Computed values

Compound, Symmetry, System, Functional, Remark, Result
SrPt4Si12, #204, -, r2SCAN, -, V_zz at the Pt nucleus 7.62 ×10²¹ V/m²; asymmetry parameter η of the Pt EFG tensor 0.00
AlVWO6, P-31c, -, r²SCAN + spin-orbit coupling, -, orbital moment of V for c-axis magnetisation -0.041 μ_B; μ_orb of V (spins ∥ [1 −1 0]) -0.037 μ_B
β-K2Te2, #194, electron carriers, HSE06 + spin-orbit coupling, -, absolute Seebeck coefficient S(T = 300 K) at doping level N = 1e+21 cm⁻³ -29 μV/K
K2Cu2HgBr6, #12, -, r²SCAN+rVV10, -, V_zz at the Hg nucleus 17.3 ×10²¹ V/m²; asymmetry parameter η of the Hg EFG tensor 0.15; Hg quadrupolar coupling constant C_Q (absolute value) 162 MHz; highest ν_NQR(Hg) 81.1 MHz
ZnRe2O8, P-3m1, holes, HSE06 + spin-orbit coupling, -, absolute Seebeck coefficient S(T = 900 K) at doping level N = 1e+18 cm⁻³ 867 μV/K; absolute Seebeck coefficient S(T = 900 K) at doping level N = 1e+19 cm⁻³ 668 μV/K; absolute Seebeck coefficient S(T = 900 K) at doping level N = 1e+20 cm⁻³ 470 μV/K; absolute Seebeck coefficient S(T = 900 K) at doping level N = 1e+21 cm⁻³ 273 μV/K
Mn2Fe5Al, #139, -, r2SCAN, -, lowest plasmon energy ħω_pl 16.01 eV
WMo3Se4S4, #156, electron carriers, r²SCAN + spin-orbit coupling, "The undoped crystal's own electrons and holes change the coefficient by 10 μV/K or more up to 10¹⁸ per cm³ at 600 K and up to 10¹⁹ at 900 K, and the second set's often at heavier doping and lower temperature too. Those values hang on the gap, and on giving electrons and holes the same relaxation time. r2SCAN usually makes a gap too narrow. HSE06 gives these bands a gap of 0.90 eV", maximum S²σ/τ at 300 K 5.2 ×10¹⁰ W/(m K² s); maximum S²σ/τ at 600 K 13 ×10¹⁰ W/(m K² s); maximum S²σ/τ at 900 K 21 ×10¹⁰ W/(m K² s)
rhombohedral LaAlO3, -, F replacing O complexed with an O vacancy (F_O–V_O), PBE0, -, charge-state transition level (3+/2+) referenced to the VBM 3.82 eV; charge-state transition level (2+/+) referenced to the VBM 4.14 eV
BiScTe3, R3m, "Gd on Bi's site, in the growth that favours it most", r²SCAN+rVV10 with HSE06 band edges, -, formation energy at the VBM for charge state 0 0.28 eV
LaIrSn5, #123, -, r2SCAN, -, Ir quadrupolar coupling constant C_Q (absolute value) 72.9 MHz; highest ν_NQR(Ir) 36.5 MHz
KGdTe4, #125, -, r²SCAN + spin-orbit coupling, -, MAE per unit volume 0.19 MJ/m³; MAE 0.24 meV per magnetic atom
MgSn(BO3)2, R-3, "Sb on Sn's site, in the growth that favours it most", r²SCAN with HSE06 band edges, -, formation energy at the VBM for charge state 0 1.27 eV
Sc3Ni2IrSn3, #189, iridium-193 Mössbauer spectra, r2SCAN, -, quadrupole splitting ΔE_Q of Ir 4.00 mm/s; V_zz at the Ir nucleus 26.0 ×10²¹ V/m²; asymmetry parameter η of the Ir EFG tensor 0.00
C32H28F6N8O4Zn, #2, "S replacing F (S_F), 2i, frac. coords. 0.5 1.0 0.66, atomic μ fixed by the host's decomposition phases", r²SCAN+rVV10 with HSE06 band edges, -, ΔH_f (E_F = E_VBM + E_g/2) 1.15 eV
BaCa2MgSi2O8, #147, "K replacing Ba (K_Ba), defect formation energy minimized over growth conditions", r²SCAN with HSE06 band edges, further charges may be stable, ΔH_f (E_F = E_VBM + E_g/2) -0.70 eV
TiMn, #221, -, r2SCAN, -, mean local plus induced spin moment per Mn atom 1.39 μ_B
RbC4N5, P21/c, holes, r²SCAN + spin-orbit coupling, "The holes are so heavy that they may hop rather than move in bands, which the calculation assumes", maximum S²σ/τ at 900 K 1.6 ×10¹⁰ W/(m K² s)
Sc5Cu4Au, #123, gold-197 Mössbauer spectra, r2SCAN, -, quadrupole splitting ΔE_Q of Au -1.22 mm/s; V_zz at the Au nucleus -11.5 ×10²¹ V/m²; asymmetry parameter η of the Au EFG tensor 0.00
Ca4PtAg3, P4/mmm, -, r2SCAN, -, V_zz at the Pt nucleus -4.90 ×10²¹ V/m²; asymmetry parameter η of the Pt EFG tensor 0.00
tungstenite (WS2), #194, Sb replacing W (Sb_W), r²SCAN+rVV10 with HSE06 band edges, further charges may be stable, charge-state transition level (0/-) referenced to the VBM 0.34 eV; charge-state transition level (0/-) under the CBM 1.23 eV; charge-state transition level (-/2-) referenced to the VBM 1.49 eV; charge-state transition level (-/2-) under the CBM 0.09 eV
MoNi4Pd, #216, -, r2SCAN, -, width of the magnon spectrum 278 meV
HfPt9In2, #123, -, r2SCAN, -, V_zz at the Hf nucleus -2.24 ×10²¹ V/m²; Hf quadrupolar coupling constant C_Q (absolute value) 182 MHz; highest ν_NQR(Hf) 39.0 MHz
Ag3AuSn6, #14, gold-197 Mössbauer spectra, r2SCAN, -, quadrupole splitting ΔE_Q of Au 0.59 mm/s; V_zz at the Au nucleus 5.32 ×10²¹ V/m²; asymmetry parameter η of the Au EFG tensor 0.55
defect chalcopyrite ZnGa2Se4, #82, Ga self-interstitial (Ga_i), r²SCAN with HSE06 band edges, further charges may be stable, charge-state transition level (3+/+) referenced to the VBM 1.62 eV; charge-state transition level (3+/+) under the CBM 0.90 eV